At the RPBE-D3//r2SCAN+rVV10 level, CO on non-crystalline SiO2 with 4.1 F per nm² (non-dissociative adsorption, θ = 0.69 nm⁻²) (remark: not checked against measurements; one small patch, and a learned potential made the glass; the surface is metastable, as it has a lower form) shows an adsorption energy (negative if bound) of -0.18 eV.
At the r²SCAN level, CdTe [F-43m] (in shear on (111) along [11-2], other stresses relaxed) shows a stored elastic energy under 56% shear deformation of 182.4 meV/atom.